RPBE run on one adsorbed O atom on an Al(111) substrate (remark: the same calculation in r2SCAN+rVV10 missed its lab check on barriers) finished: hopping diffusion barrier in the easiest direction = 0.727 eV
r²SCAN ΔSCF on r²SCAN+rVV10 geometries run on clean C54 TiSi2(001) surface, Cl atom (bonded to Ti of the surface) of reacted TaCl5 (split into Cl4Ta (on Si and Ti) and Cl (on Ti)), coverage = 0.64/nm2 (remark: not checked against measurements; the thin slab distorts; the surface is metastable, as it has a lower form; other products may be lower) finished: core-level Cl 2p3/2 binding-energy shift (relative to Cl bonded to Ta in gaseous TaCl5, the mean over its unlike such atoms, after adding the adsorbate-free surface's work function) = -4.15 eV, initial-state part of the Cl 2p3/2 shift (relative to Cl bonded to Ta in gaseous TaCl5, the mean over its unlike such atoms, after adding the adsorbate-free surface's work function) = -1.95 eV, final-state (screening) part of the Cl 2p3/2 shift (relative to Cl bonded to Ta in gaseous TaCl5, the mean over its unlike such atoms, after adding the adsorbate-free surface's work function) = -2.20 eV
ωB97M-V//ωB97X-D3(BJ) run on gas-phase dissociation Ru(acac)(CO)2 → Ru(CO)2 + acac, acac: acetylacetonato (remark: not checked against measurements) finished: bond dissociation energy at 0 K = 4.40 eV
HSE06 on r²SCAN geometries run on interstitial Cu in amorphous InGaZnO4, defect charge +1, EF at mid-gap, mean over cells (lowest-energy site in each) (remark: not checked against measurements; a learned potential made the glass) finished: solution energy (against a free Cu atom) = -3.83 eV
ωB97M(2)//PBE0-D3(BJ) run on gas-phase reaction HfH(NMe2)3 → Hf(NMe2)3 + H (remark: not checked against measurements) finished: bond dissociation enthalpy at 298 K = 349.1 kJ/mol
transition-state theory on CCSD(T)//ωB97M-V run on gas-phase reaction HfCpEt3 → HfCpHEt2 + C2H4 (remark: not checked against measurements; the saddle lies below the separated products) finished: log10 of the high-pressure rate constant in s⁻¹ (200 °C) = -0.9, log10 of the high-pressure rate constant in s⁻¹ (300 °C) = 1.4, log10 of the high-pressure rate constant in s⁻¹ (400 °C) = 3.0
r²SCAN+rVV10 run on non-crystalline MgSiO3, reaction Si-O + HF → Si-F + H-O of one molecule with one Si-O bond, single site picked for low TS energy, d(Si–O) = 1.59 Å, attacked Si coordination 4 O, leaving O coordination 1 Si + 2 Mg, angles to the bond at that O = 90°, 135° (remark: a learned potential made the glass; other bonds change too; counted from a lower form of the glass) finished: zero-point correction to the energy of the molecule beside the bond before it reacts (relative to the free gas and the empty glass) = 0.04 eV
rev-vdW-DF2 run on SiMe3Cl adsorbed on bare β-Mo2N(001), coverage 0.69 per nm², reacted: split into SiC3H9 (on Mo) and Cl (on Mo), 1 Si-Cl bond opened (remark: the same calculation in r2SCAN+rVV10 missed its lab check; the surface is metastable, as it has a lower form; other products may be lower) finished: reactive adsorption energy from the gas (negative if exothermic) = -1.95 eV
CCSD(T)//ωB97X-D3(BJ) run on gas-phase dissociative ionization e⁻ + Me-amd → CH3NC(CH3)N + CH3⁺ + 2 e⁻, parent molecule: the neutral radical of the N,N'-dimethylacetamidinato ligand (remark: not checked against measurements) finished: thermochemical threshold energy at 0 K = 12.94 eV
r²SCAN with HSE06 band edges run on cubic SrTiO3 (Pm-3m), interstitial W atom (remark: a lower state may be missing; a further charge may be stable) finished: highest stable charge = 6 e, lowest stable charge = 0.00 e
PBEsol on HSE06 geometries run on zinc-blende SiGe (F-43m), P on Si's site next to a vacancy of Si, an ordered alloy, charge 0, spin 1/2, about C1 symmetry, nucleus: Ge with 3 Si at 2.42 to 2.50 Å, 3.64 Å from the atom with the most spin (remark: the ground state is unsure; the isotropic part lacks core polarization) finished: isotropic ⁷³Ge hyperfine coupling a = -28.8 MHz, axial ⁷³Ge hyperfine coupling b (A∥ = a + 2b) = -1.86 MHz
ωB97M-V//ωB97X-D3(BJ) run on gas-phase dissociation HfCpF2⁻ → HfCpF⁻ + F (remark: not checked against measurements) finished: dissociation energy at 0 K = 6.63 eV
ωB97M-V//ωB97X-D3(BJ) run on the gas-phase dissociative electron attachment e⁻ + Be(OH) → Be + OH⁻ (remark: not checked against measurements) finished: thermochemical threshold energy at 0 K = 2.75 eV
r²SCAN+rVV10 run on Lu-doped wurtzite AlN with Lu on 33.3% of cation sites, fully relaxed, single Al32Lu16N48 SQS, single domain (remark: not checked against measurements) finished: piezoelectric constant e33 = 2.16 C/m², piezoelectric constant e31 = -0.74 C/m², piezoelectric constant e15 = -0.31 C/m², piezoelectric constant e31,f of a clamped film = -1.95 C/m²
r²SCAN+rVV10 run on wurtzite AlN co-doped with Ca (16.7% of cation sites) and Si (16.7% of cation sites), zero external stress, random alloy modelled by one Al32Ca8Si8N48 SQS finished: density = 3.237 g/cm³, effective polar phonon frequency (perpendicular to c) = 593 cm-1, effective polar phonon frequency (along c) = 526 cm-1
r²SCAN+rVV10 run on O in place of N at the 180° domain wall on (21-30) in wurtzite AlN, an IDB* with a kink every 2½ cells, whose step moves those kinks, charge +1, one defect per 82 Å² of wall (remark: not checked against measurements) finished: barrier for the same area of wall without the defect = 1.025 eV
transition-state theory on ωB97M-V//PBE0-D3(BJ) run on gas-phase reaction Ag(NEtMe) → Ag(NHMe) + C2H4 (remark: not checked against measurements; the program warned about an electronic state) finished: log10 of the high-pressure rate constant in s⁻¹ (200 °C) = -11.5, log10 of the high-pressure rate constant in s⁻¹ (300 °C) = -7.2, log10 of the high-pressure rate constant in s⁻¹ (400 °C) = -4.1
r2SCAN run on Ge (Fd-3m) with Ga on 1.85% of the Ge sites (8.1×10²⁰ cm⁻³), periodic array of neutral dopants, at the undoped r2SCAN lattice, site symmetry -43m (remark: not checked against measurements) finished: mean nearest-neighbor distance of Ga = 2.428 Å, displacement of Ga from the lattice site = 0.00 Å, mean nearest-neighbor distance of the replaced atom in the undoped host = 2.458 Å
r²SCAN+rVV10//rev-vdW-DF2 run on the reaction Al(CH3)3F* → Al(CH3)3* + F* on Mo(111) (remark: this method puts whole depositions too far uphill) finished: reaction energy (each species adsorbed separately) = -1.25 eV
LAK on r²SCAN geometries run on amorphous InGaZnO4 (a-InGaZnO4), O atom (bonded to 1 Ga and 2 Zn; 2.85 Å from the defect) at interstitial H (charge +1; as a hydroxyl; nearest metals Zn at 2.3 Å, Zn at 2.4 Å, Zn at 2.5 Å, In at 2.5 Å and In at 2.7 Å) (remark: such values missed their lab check; a learned potential made the glass) finished: quadrupole coupling C_Q of ¹⁷O = -4.31 MHz
B2GP-PLYP-D3(BJ)//ωB97X-D3(BJ) run on gas-phase dissociative electron attachment e⁻ + ZnEtCl → ZnEt + Cl⁻ (remark: not checked against measurements) finished: thermochemical threshold energy at 0 K = 1.06 eV
LAK on r²SCAN geometries run on a-InGaZnO (In:Ga:Zn = 2:1:3), In atom (neighbours O at 2.11, 2.12, 2.15, 2.21, 2.25 and 2.39 Å; nearest metal Zn at 2.93 Å; 5.15 Å from the defect) at an O vacancy (charge +1; the missing O was bonded to 1 In, 1 Ga and 2 Zn; nearest metals Ga at 1.8 Å, Zn at 2.2 Å, Zn at 2.3 Å, In at 2.5 Å and Zn at 3.5 Å) (remark: not checked against measurements; a learned potential made the glass; the isotropic part lacks core polarization; this form is never the stable one in HSE06) finished: isotropic ¹¹⁵In hyperfine coupling = 37.7 MHz, principal ¹¹⁵In hyperfine value (smallest in size) = 35.2 MHz, principal ¹¹⁵In hyperfine value (middle in size) = 35.8 MHz, principal ¹¹⁵In hyperfine value (largest in size) = 42.0 MHz
HSE06 ΔSCF on r²SCAN geometries run on beta-Si3N4, interstitial H atom neighboring a substitutional P impurity at the Si site, charge 0, atom: N with 1 H at 1.01 Å and 2 Si at 1.69 Å, 1.0 Å from the defect (remark: such values missed their lab check) finished: core-level N 1s binding-energy shift (relative to the same site in the perfect crystal) = -0.17 eV, core-level N 1s binding-energy shift (relative to the mean over N's sites in the perfect crystal) = -0.47 eV
HSE06 run on interstitial O in amorphous In-Ga-O with an In/Ga atomic ratio of 1/5, average over sites (remark: a learned potential made the glass; not checked against measurements, and a related check on crystals missed) finished: transition level above valence band (0/-2) = 1.76 eV